Simulation summary

We ran HSE06 on Ba<sub>2</sub>PdTe [R-3m, no. 166] and found that its computed band-gap energy is 1.1 eV.
We ran HSE06 on CuSe<sub>3</sub>SrY [Cmcm, no. 63] and found that its computed band-gap energy is 1.9 eV.
We ran r²SCAN on CuISb<sub>2</sub>Te<sub>2</sub> [P-3m1, no. 164] and found that its computed band-gap energy is 0.0 eV.
When O<sub>2</sub>Rb<sub>2</sub>Zn [I4/mmm, no. 139] is calculated with r2SCAN+rVV10, the computed band-gap energy is 2.4 eV.